With DFT-r2SCAN, we obtain for actinium oxide (Ac2O3) (C2/m) an E_form of -3.6 eV atom⁻¹.
Calculations on Ni2GaAs (Pmc21) with DFT-r2SCAN yield an E_form of -0.3 eV atom⁻¹.
Calculations on Hg5Bi2 (R-3m) with r2SCAN+D4 yield an E_form of 0.1 eV atom⁻¹.
Calculations on SmY3O6 (Ia-3) with DFT-r2SCAN yield an E_form of -3.8 eV atom⁻¹.
With DFT-r2SCAN, we obtain for Zr6Al3BC7 (R3m) an E_form of -0.7 eV atom⁻¹.
Calculations on Hf3Ru3As2Te (P-62m) with r2SCAN+rVV10 yield an E_form of -0.7 eV atom⁻¹.
With DFT-r2SCAN, we obtain for HfTiMoO7 (Cmcm) an E_form of -2.9 eV atom⁻¹.
With DFT-r2SCAN, we obtain for AgCuGa2O4 (P-6m2) an E_form of -1.5 eV atom⁻¹.
Calculations on Ti2CO (R-3m) with DFT-r2SCAN yield an E_form of -2.0 eV atom⁻¹.
With DFT-r2SCAN, we obtain for Cu3Al2 (P-3m1) an E_form of -0.2 eV atom⁻¹. As measured, Cu3Al2 (phase not stated) has a formation enthalpy of -26.2 kcal/mol (298 K).
Calculations on PbBi3 (P-3m1) with r2SCAN+rVV10 yield an E_form of 0.0 eV atom⁻¹.
With DFT-r2SCAN, we obtain for rhombohedral sodium azide an E_form of -0.1 eV atom⁻¹. Experimentally, NaN3 (R-3m) has a formation enthalpy of 22 kJ/mol (298 K).
Calculations on La2ZnSb4 (P-4m2) with DFT-PBEsol yield an E_form of -0.8 eV atom⁻¹.
With DFT-r2SCAN, we obtain for CuHgGaTe3 (Cm) an E_form of -0.3 eV atom⁻¹.
Calculations on Sr2AgCu2V3O12 (C2/c) with r2SCAN+U yield an E_form of -2.2 eV atom⁻¹.
With DFT-r2SCAN, we obtain for TlYS2 (P-3m1) an E_form of -1.7 eV atom⁻¹.
With r2SCAN+rVV10, we obtain for CoNiBe2 (P4/mmm) an E_form of -0.3 eV atom⁻¹.
Calculations on Ge3SiTe6 (R-3) with r2SCAN+rVV10 yield an E_form of -0.1 eV atom⁻¹.
Calculations on SrPtH4 (C2/c) with r2SCAN+rVV10 yield an E_form of -0.6 eV atom⁻¹.
Calculations on MgGa2Te4 (Pc) with r2SCAN+rVV10 yield an E_form of -0.6 eV atom⁻¹.
Calculations on CaZn2Al2Ge2 (P-3m1) with DFT-PBEsol yield an E_form of -0.3 eV atom⁻¹.
With vdW-DF3-opt2, we obtain for KIn2As2 (R-3m) an E_form of -0.3 eV atom⁻¹.
Calculations on Tl2BeSiS4 (C2) with DFT-r2SCAN yield an E_form of -0.8 eV atom⁻¹.
With DFT-r2SCAN, we obtain for RaIn4Se7 (Pc) an E_form of -1.0 eV atom⁻¹.
Calculations on TlPbIn6O12 (R-3) with DFT-r2SCAN yield an E_form of -1.5 eV atom⁻¹.
With DFT-r2SCAN, we obtain for HfTiNb2O6N2 (P-1) an E_form of -2.7 eV atom⁻¹.
Calculations on TaBi7H2 (C2/m) with DFT-r2SCAN yield an E_form of 0.0 eV atom⁻¹.
With DFT-PBEsol, we obtain for VSiB (Cmcm) an E_form of -0.7 eV atom⁻¹.
With DFT-PBEsol, we obtain for MgVN2 (R-3m) an E_form of -1.1 eV atom⁻¹.
Calculations on HfTeS (C2/m) with DFT-r2SCAN yield an E_form of -1.4 eV atom⁻¹.
With DFT-HSE06, we obtain for BeCN2 (Cmc21) an E_form of -0.5 eV atom⁻¹.
With DFT-r2SCAN, we obtain for V5B6 (Cmmm) an E_form of -0.9 eV atom⁻¹.